[PBEsol] Cr5NiS8 in P-1 (remark: not the ground state): lattice constant a = 6.196 Å, lattice constant b = 6.317 Å, lattice constant c = 6.724 Å, density = 4.612 g/cm³, mean distance to the nearest neighbour = 2.319 Å, shortest distance between two atoms = 2.293 Å
[r2SCAN] Cr4Ru in I4/m, (100) surface, 6.4 Å film: density of states within about 0.2 eV of the Fermi level = 1.028 states/eV per atom
[r2SCAN+rVV10] Ti₂CrIr₂CoGa₂ in P4̄m2, no. 115: density of states within about 0.4 eV of the Fermi level = 0.492 states/eV per atom, spin polarisation near the Fermi level = -13.80 %, largest spin moment on one atom = 2.580 μB
[r2SCAN+SOC] Pb3Zn2S2Te3 in Cm, neutral Pb-on-Te antisite (site 3 of 3), 30-atom cell, from the pure elements (remark: doubtful: it includes the strain energy of another functional's geometry): defect formation energy = 1.77 eV
[HSE06] Sn₃PtS₇Te in R3m, no. 160, neutral S antisite on the Sn site, supercell size: 24 atoms: mean outward shift of the defect site's first shell of neighbours = 0.011 Å, largest shift of a host atom = 0.461 Å
[PET-OMat-S (machine-learned potential)] ordered Sr₀.₃₇₅Ca₀.₆₂₅ in Cmmm, no. 65, Ca-site La (site 2 of 3), 1 in every 20 substituted: substitution energy = 0.46 eV
[r2SCAN] BeHgS₂ in P4̄m2, no. 115, Be-site Al, 1 in every 8 substituted: lattice constant a = 3.708 Å, lattice constant c = 5.814 Å, mean distance from the doped site to its 4 nearest neighbours = 2.282 Å, change in volume per atom = 2.549 %
[r2SCAN] ordered W₀.₅Mo₀.₅Rh in Pmm2, no. 25, neutral Mo monovacancy, supercell size: 32 atoms: mean outward shift of the defect site's first shell of neighbours = -0.033 Å, largest shift of a host atom = 0.073 Å
[r2SCAN] HfZrAuAg(110) in P4mm, no. 99, 7.3-Å-thick slab: mean distance to the nearest neighbour = 2.811 Å, distance between the film's outermost nuclei = 5.102 Å, shortest distance between two atoms = 2.701 Å
[HSE06] Hf5Zn in P4/mmm, neutral Hf vacancy (site 2 of 3), 24-atom cell, Zn-rich (remark: doubtful: it includes the strain energy of another functional's geometry): defect formation energy = 2.25 eV
[HISS] SrY₂Sn₉ in P4/mmm, no. 123, neutral Sn monovacancy (site 4 of 4), supercell size: 24 atoms: density of states within about 0.4 eV of the Fermi level = 0.392 states/eV per atom
[r2SCAN] SrScAgSSe₂ in Cmcm, no. 63: hole mass (harmonic mean over directions) = 0.449 m_e
[PBEsol] Ca2Ir2Al3 in C2/m: elastic Debye temperature = 319.6 K
[AM05] BaSr3O4 in Pm-3m, P substituting for O (next to 6 Sr), 1 in 16 (remark: doubtful: differences from other cells or methods may come from unequal k-meshes, smearings or other settings): largest spin moment on one atom = 0.280 μB
[HSE06] Ba2SrZn2Ga2 in R-3m, neutral Ba-on-Sr antisite, 28-atom cell: density of states within about 0.4 eV of the Fermi level = 0.671 states/eV per atom
[MACE-MPA-0 (machine-learned potential)] V5SeS3 in Cm: energy of formation = -0.82 eV/atom